First-principles data

* orthorhombic Cs₄SeTe₃Zr (space group Pnma), gap: HSE06, wavelength: 589, thickness: 500: r2SCAN+rVV10 with independent particles and HSE06's gap, where absorption reaches 1 per μm photon energy at which absorption reaches 1 per μm 3.11 eV
* tetragonal Ba₂F₄I₂O₂U (space group I4/mmm): an independent-particle absorption spectrum (r2SCAN, shifted to HSE06's gap) (remark: by direct transitions alone, 0.09 eV above the indirect gap) photon energy at which absorption reaches 1 per μm 3.16 eV
* triclinic Br₄Ga₂I₃K (space group P1), gap: HSE06, wavelength: 589, thickness: 500: r2SCAN+rVV10 with independent particles and HSE06's gap, where absorption reaches 1 per μm (remark: by direct transitions alone, 0.11 eV above the indirect gap) photon energy at which absorption reaches 1 per μm 4.20 eV
* monoclinic Ca₂O₆SnTi (space group P2₁/c): an independent-particle absorption spectrum (r2SCAN, shifted to G0W0's gap) photon energy at which absorption reaches 1 per μm 4.52 eV, birefringence at 230 nm 0.126, refractive index at 230 nm 2.95, calculated height of the onset of absorption above the band gap 0.01 eV
* orthorhombic BiCa₂H₂Na (space group Cmcm): r2SCAN with independent particles and r2SCAN's gap, where absorption reaches 1 per μm (remark: by direct transitions alone, 0.18 eV above the indirect gap) photon energy at which absorption reaches 1 per μm 1.93 eV
* monoclinic Br₇Nb₃Se₅ (space group P2₁/m): r2SCAN+rVV10 with independent particles and HSE06's gap, where absorption reaches 1 per μm (remark: by direct transitions alone, 0.58 eV above the indirect gap) photon energy at which absorption reaches 1 per μm 2.47 eV
* SbTeI (space group C2/m): r2SCAN+rVV10 with independent particles and G0W0's gap, where absorption reaches 1 per μm (remark: by direct transitions alone, 0.45 eV above the indirect gap) photon energy at which absorption reaches 1 per μm 1.84 eV
* triclinic Br₂Cl₄Si (space group P1), gap: HSE06, wavelength: 360, thickness: 500: r2SCAN+rVV10 with independent particles and HSE06's gap, where absorption reaches 1 per μm photon energy at which absorption reaches 1 per μm 2.23 eV
* orthorhombic Br₂CdSSn (space group Cmcm): r2SCAN+rVV10 with independent particles and HSE06's gap, where absorption reaches 1 per μm (remark: by direct transitions alone, 0.24 eV above the indirect gap) photon energy at which absorption reaches 1 per μm 3.23 eV
* hexagonal HLaMgSn (space group P6̄m2): r2SCAN with independent particles and G0W0's gap, where absorption reaches 1 per μm photon energy at which absorption reaches 1 per μm 1.27 eV
* tetragonal BaHfN₂ (space group P4/nmm): r2SCAN with independent particles and HSE06's gap, where absorption reaches 1 per μm (remark: by direct transitions alone, 0.04 eV above the indirect gap) photon energy at which absorption reaches 1 per μm 2.33 eV
* chalcopyrite CdGeP2 (space group I-42d): r2SCAN with independent particles and r2SCAN's gap, where absorption reaches 1 per μm photon energy at which absorption reaches 1 per μm 1.43 eV
* hexagonal Cl₃Na₄PZn (space group P6₃/mmc): r2SCAN+rVV10 with independent particles and HSE06's gap, where absorption reaches 1 per μm photon energy at which absorption reaches 1 per μm 2.53 eV
* orthorhombic Cs₂Te₃ (space group Immm): r2SCAN+rVV10 with independent particles and HSE06's gap, where absorption reaches 1 per μm photon energy at which absorption reaches 1 per μm 2.08 eV
* orthorhombic Ba₂GaS₅Sb (space group Pnma): r2SCAN+rVV10 with independent particles and HSE06's gap, where absorption reaches 1 per μm photon energy at which absorption reaches 1 per μm 3.16 eV
* orthorhombic Au₅H₁₅K₂Na₃ (space group Fmmm): an independent-particle absorption spectrum (r2SCAN, shifted to HSE06's gap) (remark: by direct transitions alone, 0.08 eV above the indirect gap) photon energy at which absorption reaches 1 per μm 1.52 eV
* tetragonal AlF₂H₂K (space group P4/mmm), gap: HSE06, wavelength: 589, thickness: 500: r2SCAN+rVV10 with independent particles and HSE06's gap, where absorption reaches 1 per μm (remark: by direct transitions alone, 0.35 eV above the indirect gap) photon energy at which absorption reaches 1 per μm 5.91 eV
* NaTaTe2 (space group P63/mmc): r2SCAN+rVV10 with independent particles and G0W0's gap, where absorption reaches 1 per μm (remark: by direct transitions alone, 0.35 eV above the indirect gap) photon energy at which absorption reaches 1 per μm 1.13 eV
* tetragonal Ca₂LiNTe (space group P4/mmm): r2SCAN with independent particles and HSE06's gap, where absorption reaches 1 per μm photon energy at which absorption reaches 1 per μm 1.63 eV
* trigonal As₂CdO₆ (space group P3̄1m): r2SCAN with independent particles and HSE06's gap, where absorption reaches 1 per μm (remark: by direct transitions alone, 0.50 eV above the indirect gap) photon energy at which absorption reaches 1 per μm 4.70 eV
* monoclinic As₂BK₃ (space group C2/c): an independent-particle absorption spectrum (r2SCAN+rVV10, shifted to HSE06's gap) (remark: by direct transitions alone, 0.52 eV above the indirect gap) photon energy at which absorption reaches 1 per μm 2.63 eV
* antifluorite Rb₂Te: r2SCAN with independent particles and HSE06's gap, where absorption reaches 1 per μm (remark: by direct transitions alone, 0.20 eV above the indirect gap) photon energy at which absorption reaches 1 per μm 2.86 eV
* orthorhombic CKNO (space group Ima2), gap: HSE06, wavelength: 589, thickness: 500: r2SCAN with independent particles and HSE06's gap, where absorption reaches 1 per μm (remark: by direct transitions alone, 0.79 eV above the indirect gap) photon energy at which absorption reaches 1 per μm 7.15 eV
* rhombohedral LiMoO₆Ta (space group R3): r2SCAN with independent particles and G0W0's gap, where absorption reaches 1 per μm (remark: by direct transitions alone, 0.04 eV above the indirect gap) photon energy at which absorption reaches 1 per μm 4.30 eV
* orthorhombic Al₂Se₄Sr (space group Cccm): r2SCAN with independent particles and G0W0's gap, where absorption reaches 1 per μm (remark: by direct transitions alone, 0.12 eV above the indirect gap) photon energy at which absorption reaches 1 per μm 4.86 eV
* trigonal Cd₂K₂O₇Si₂ (space group P3̄1m): r2SCAN with independent particles and HSE06's gap, where absorption reaches 1 per μm (remark: by direct transitions alone, 1.14 eV above the indirect gap) photon energy at which absorption reaches 1 per μm 5.53 eV
* tetragonal Ca₃LiN₄Nb (space group I4₁/a): r2SCAN with independent particles and HSE06's gap, where absorption reaches 1 per μm (remark: 0.31 eV above the gap) photon energy at which absorption reaches 1 per μm 3.17 eV
* RbNaSn2P2 (space group P-6m2), gap: HSE06, wavelength: 589, thickness: 500: r2SCAN with independent particles and HSE06's gap, where absorption reaches 1 per μm photon energy at which absorption reaches 1 per μm 1.08 eV
* orthorhombic H₂INSn (space group Immm): r2SCAN with independent particles and optB86b-vdW's gap, where absorption reaches 1 per μm photon energy at which absorption reaches 1 per μm 1.27 eV
* monoclinic S₂SnSr (space group Pm): r2SCAN with independent particles and vdW-DF3-opt2's gap, where absorption reaches 1 per μm photon energy at which absorption reaches 1 per μm 0.59 eV
* SrUO4 (space group R-3m): r2SCAN with independent particles and r2SCAN's gap, where absorption reaches 1 per μm (remark: by direct transitions alone, 0.32 eV above the indirect gap) photon energy at which absorption reaches 1 per μm 2.62 eV
* BaGaGeH (space group P3m1): r2SCAN with independent particles and r2SCAN's gap, where absorption reaches 1 per μm photon energy at which absorption reaches 1 per μm 0.62 eV